Zr2BiO2 (space group I4/mmm) was studied in DFT-PBEsol (remark: doubtful: it relaxed to a cell whose proportions differ from the given one's by over 8%), where its N(E) within ~0.4 eV of E_F equals 0.332 states/eV per atom. Within DFT (LDA), Fe2PdPt5 (space group I4/mmm) (remark: not the ground state) is found to have a N(E) within ~0.4 eV of E_F of 1.130 states/eV per atom, a spin polarisation in the vicinity of the Fermi level of -40.24 %, a Voigt–Reuss–Hill shear modulus of 101.9 GPa, a Young's modulus (Voigt–Reuss–Hill average) of 271.2 GPa, a largest on-site spin moment of 3.114 μB and an E_MCA (positive: easy axis, negative: easy plane) of 0.453 meV/atom. Within TM, a (101)-oriented surface of RhNi2Al3 (space group P4/mmm) (t_film = 13.8 Å) is found to have a N(E) within ~0.2 eV of E_F of 0.452 states/eV per atom. The (010) surface of InNbO4 (space group P2/c) (11.6 Å film) was studied in hybrid DFT (HSE06), where its E_vac − E_CBM equals 3.16 eV. Within hybrid DFT (HSE06), Ru3Pt4NiAl4 (space group Cm) is found to have a N(E) within ~0.4 eV of E_F of 0.492 states/eV per atom. Na2Cu3Ge4O12 (space group P-1) was studied in DFT (r2SCAN) (remark: not the ground state; doubtful: this method may have relaxed the cell to another structure than the given one), where its calculated largest energy gap near the Fermi level equals 1.302 eV and its calculated energy of the lowest unoccupied state relative to the highest occupied state equals 1.302 eV. The point defect Vac_N^× (5-fold site) in Ca2VN3 (space group Cmc21) (36-atom cell, chemical potentials of the pure elements) was studied in DFT-PBEsol, where its defect formation enthalpy ΔH_f equals 3.35 eV. A (11-20)-oriented surface of B4P3As (space group P3m1) (t_film = 8.1 Å) was studied in DFT (r2SCAN), where its E_vac − E_CBM equals 4.51 eV. Within PBEsol+SOC, TiFe2Rh (space group F-43m) is found to have a magnetization M of 1.18 μB per atom. AgCu2AuSn2 (space group C2/c) was studied in DFT-PBEsol, where its cell parameter a equals 5.795 Å, its unit-cell edge length b equals 12.69 Å and its c lattice constant equals 5.794 Å. MgHgZnS3 (space group Imm2) was studied in DFT (LDA), where its calculated electronic band gap equals 1.01 eV. Within DFT-PBEsol, a (110)-oriented surface of WAlO4 (space group C2/m) (t_film = 4.8 Å) is found to have an E_vac − E_CBM of 4.01 eV. Sc substituting for Hf in HfNiAl5 (space group P4/mmm) (1 in 4) was studied in optB88-vdW (remark: doubtful: it includes the strain energy of another functional's geometry), where its energy of substitution equals -0.59 eV. Pt2Pd (space group I4/mmm) was studied in optB88-vdW, where its N(E) within ~0.4 eV of E_F equals 1.581 states/eV per atom. Within BLYP, CdSnPSb (space group Cc) (remark: doubtful: it includes the strain energy of another functional's geometry) is found to have an enthalpy of formation of -0.07 eV per atom. Within DFT-PBEsol, Ag2SnTiS4 (space group Pmn21) is found to have a Debye temperature from elastic constants of 139.8 K. Within HSE06+D3(BJ), HfZrH4S4 (space group C2/m) (remark: doubtful: it includes the strain energy of another functional's geometry) is found to have a mixing enthalpy with respect to C2/m HfH2S2 and C2/m ZrH2S2 of 0.590 meV/atom. Within DFT (r2SCAN), Co5CuGa4 (space group P4/mmm) (remark: doubtful) is found to have a magnetization M of 0.16 μB per atom. Within DFT (r2SCAN), the point defect Zr_Th (8-fold site) in Th5Pb3 (space group P63/mcm) (1/20 substitution) is found to have a N(E) within ~0.4 eV of E_F of 0.786 states/eV per atom. Within WC, the point defect Y_In (6-fold site) in Ni2In3 (space group P-3m1) (16.7% Y doping) is found to have a N(E) within ~0.4 eV of E_F of 0.413 states/eV per atom. Within DFT-PBEsol, a thin (101)-oriented layer of CaGe3 (~13 Å thick, outermost Ge replaced by Ga) is found to have a calculated electronic band gap of 0.00 eV. Within TASK, a (110)-oriented surface of Y4ScS4 (space group I4/m) (t_film = 11.9 Å) is found to have a N(E) within ~0.2 eV of E_F of 0.608 states/eV per atom. Within DFT (r2SCAN), Ga substituting for Mn in a sheet of VMn3Te8 (1 in 9) is found to have a workfunction of 5.08 eV. Within DFT-PBEsol, a (001)-oriented surface of LaAu (space group Pnma) (t_film = 8.9 Å) is found to have a workfunction of 2.88 eV.